DFT results

Q: What does DFT (r2SCAN) give for Ba2SnPbZr4O12 (space group Amm2) (remark: doubtful: the cell and its end members may not have kept one structure)?
A: The ΔE_mix vs. Pmm2 BaPbZr2O6 and Pmm2 BaSnZr2O6 is -3.343 meV per atom.